Simulation summary

Calculations on a nanosheet of GeBi$_2$STe$_3$ with LAK (remark: doubtful) yield an electron affinity of 4.62 eV.
With rev-vdW-DF2, we obtain for a nanosheet of GeSb$_2$Se$_4$ (in-plane ε$_{xx}$ = ε$_{yy}$ = -0.75%) (remark: doubtful) an electron affinity of 4.85 eV.
Calculations on a nanosheet of Bi$_2$S$_3$ (+3% uniaxial strain along the shortest lattice vector) with LDA yield an electron affinity of 5.66 eV.
With HSE06, we obtain for a nanosheet of PTeBiSe$_2$ (remark: doubtful) an electron affinity of 4.60 eV.